First-principles data

formula; case; theory; remark; Ead (negative values indicate attraction to the surface) [eV]
N2 adsorbed on a bare Cu2O(111) slab; coverage 0.81 × 10¹⁴ cm⁻², molecular state; r²SCAN+rVV10; "distant slab atoms move, so it may depend on the cell's size; the surface is metastable, as it has a lower form"; -0.74
pyridine adsorbed on aminated monoclinic HfO2(001), with 3.8 bridging NH2 and 3.8 bridging OH per nm²; coverage 0.95 × 10¹⁴ cm⁻², molecular state; rev-vdW-DF2//r²SCAN+rVV10; "not checked against measurements; the surface is metastable, as it has a lower form"; -0.73